Computed values

Ga2O3 in the amorphous phase, Ga atom (bonded to 5 O; 3.71 Å from the defect) at interstitial H (charge -1; as H on metal; nearest metals Ga at 1.5 Å, Ga at 3.0 Å, Ga at 3.1 Å, Ga at 3.1 Å and Ga at 3.2 Å); r2SCAN meta-GGA (remark: not checked against measurements; a learned potential made the glass; usually not the lowest form at this charge; without the cell's charged background, about 0.2 eV higher per unit of positive charge; with the core hole its sign may differ); initial-state gallium 1s core-electron binding energy minus its mean value in the film without defects -0.42 eV; change in the atom's initial-state Ga 1s binding energy on introducing the defect -0.35 eV
the gas-phase dissociative electron attachment e⁻ + PdCp → Pd + Cp⁻; ωB97M-V//ωB97X-D3(BJ) (remark: not checked against measurements; a structure keeps a stray imaginary mode); reaction threshold energy from thermochemistry at 0 K -0.06 eV
Cu (copper) (space group Fm-3m), (111) cleavage through a layer of substitutional Ge on Cu sites, 4.52 Ge per nm² or 1 per 4 primitive cells of the plane, neutral cell, cut between atomic planes 2.06 Å apart; r2SCAN+rVV10 on r2SCAN geometries (remark: the same calculation in r2SCAN missed its lab check); change in relaxed cleavage energy per germanium atom (energy of segregation from the crystal to the cleaved surface, negative means embrittlement) -0.87 eV; relaxed (W_sep − W_sep,pure)/W_sep,pure -17.0 %
I adsorbed on free-standing single-layer h-BN; rev-vdW-DF2 (remark: not checked against measurements); binding energy of the free neutral atom to the sheet (positive if bound) 0.41 eV
H2S adsorbate on a hydroxylated TiO2(001) anatase surface with a terminal OH coverage of 4.7 per nm², coverage 0.78 per nm², intact; r2SCAN+rVV10 (remark: not checked against measurements; the real surface's reconstruction is left out); electronic adsorption energy ΔE_ads, exothermic negative -0.45 eV
hydrogen-passivated Si(100)-2×1 surface with a single H on every dimer atom, O atom (in C5H6F3O2; bonded to C, and to Si of the surface; accepting an H bond from O) of reacted trifluoroacetylacetone (enol) (turned into C5H6F3O2 (with H from the slab, on Si)), coverage 0.85 per nm²; PBEsol ΔSCF on r2SCAN+rVV10 geometries (remark: its lab check passed, but had no case like this; other products may be lower); O 1s XPS binding energy referred to the vacuum level of the surface before adsorption and calibrated to a single measured peak 536.89 eV
a 3-layer stack of WS2 in AbA BcB AbA stacking, sites lettered from the bottom, anions in capitals; optB86b-vdW (remark: not checked against measurements); ΔV (electrostatic potential averaged over atomic sites, layer 2 − layer 1, counted from the bottom) -48.7 mV; ΔV (electrostatic potential averaged over atomic sites, layer 3 − layer 2, counted from the bottom) 48.7 mV
reaction Ni(acac)2* → Ni(acac)* + acac* on Al/Ni-terminated NiAl(110) precovered with 12.2 Al per nm², 1.64 nm² cell, acac: acetylacetonate; rev-vdW-DF2 (remark: this method missed its lab check on clean surfaces' barriers; an adsorbed state may be short-lived; the barrier may be far too high, as the path may not begin at the reactant's lowest pose; the saddle has no imaginary mode on a rigid slab; the saddle is mainly another motion than the bond's breaking); activation energy from the adsorbed reactant 0.47 eV